Simulation summary

intermetallic Zr2TiPt [No. 123] was studied in DFT (r2SCAN), where its abs. cross section per particle volume (small sphere in water, 400–700 nm) equals 18 μm²/μm³ and its abs. cross section per particle volume (small sphere in water, 700–1350 nm) equals 4.2 μm²/μm³.

Mn5Si2O10 [No. 14] was studied in r2SCAN+U, where its electron band mass equals 10.00 m_e.

Within DFT (r2SCAN), intermetallic VPd12Bi3 [No. 123] is found to have a V 3d projected DOS at the Fermi level (states/eV per V atom) of 1.22, a Pd 4d projected DOS at the Fermi level (states/eV per Pd atom) of 0.34, a Bi 6s projected DOS at the Fermi level (states/eV per Bi atom) of 0.038 and a Bi 6p projected DOS at the Fermi level (states/eV per Bi atom) of 0.69.

ordered Sc1.5Al0.5N [No. 194] was studied in DFT (r2SCAN), where its Sc 3d projected DOS at the Fermi level (states/eV per Sc atom) equals 0.53, its Al 3p projected DOS at the Fermi level (states/eV per Al atom) equals 0.32 and its N 2p projected DOS at the Fermi level (states/eV per N atom) equals 0.024.

Within r2SCAN+rVV10, Fr2TaOCl5 [I4mm] is found to have a mean atoms-in-molecules (AIM) basin volume for Fr of 40.5 Å^3, a mean atoms-in-molecules (AIM) basin volume for Ta of 10.8 Å^3, a mean atoms-in-molecules (AIM) basin volume for O of 20.3 Å^3 and a mean atoms-in-molecules (AIM) basin volume for Cl of 30.9 Å^3.

CaGeTe2 [No. 6] was studied in r2SCAN+SOC, where its spin splitting of the valence band equals 210 meV, its VB spin-splitting coefficient α equals 1.9 eV Å and its conduction band spin-splitting energy equals 100 meV.

Mn2Fe3Ge [I41/amd] was studied in DFT (r2SCAN), where its magnitude of e²qQ/h at the Ge site equals 2.76 MHz and its frequency of the uppermost Ge NQR line equals 0.459 MHz.

Tl2HfI2Cl4 [No. 12] was studied in r2SCAN+rVV10, where its shortest Hf–Cl distance equals 2.43 angstrom, its shortest Hf–I distance equals 2.87 angstrom and its shortest Tl–Cl distance equals 3.34 angstrom.

Within DFT (r2SCAN), Sc4AuC2As [No. 187] is found to have a L* value of 78, a CIELAB red-green coordinate a* of -4, a CIE b* of -1 and a chroma C* of 4.

Within DFT (r2SCAN), Na2Ta2SeS3 [No. 156] is found to have a Ta 5d electron count per atom (filled states) of 4.0, a DOS-weighted average of E − E_VBM over occupied Ta 5d states of -3.51 eV, a Se 4p electron count per atom (filled states) of 4.6, a DOS-weighted average of E − E_VBM over occupied Se 4p states of -4.38 eV, a S 3p electron count per atom (filled states) of 4.7 and a DOS-weighted average of E − E_VBM over occupied S 3p states of -4.80 eV.

Within r2SCAN+rVV10, thallium calcium indium selenide (TlCaInSe3) [No. 63] is found to have a distance to the convex hull of 74 meV per atom, a cohesive energy of 3.70 eV atom⁻¹, a crystallographic density D_x of 5.68 g/cm³ and an E_form (SOC) of -1.123 eV atom⁻¹.

LaAuGa6 [P4/mmm] was studied in DFT (r2SCAN), where its calculated electronic band gap equals 0.00 eV.

Within DFT (r2SCAN), barium cerium molybdenum nitride (BaCeMoN4) [No. 11] is found to have an atomic volume of 18.3 Å³/atom.

calcium bismuth oxide (Ca5Bi3O12) [No. 189] was studied in DFT (r2SCAN), where its electronic DOS at the Fermi energy equals 0.14 per eV per atom.

intermetallic Pt2ZnAl2 [No. 164] was studied in DFT (r2SCAN), where its wavelength of the reflectance dip equals 610 nm and its reflectance at the local minimum of the reflection spectrum equals 44 %.

TlNiAtO6 [No. 149] was studied in r2SCAN+U, where its N(E_F) with SOC equals 0.12 per eV per atom.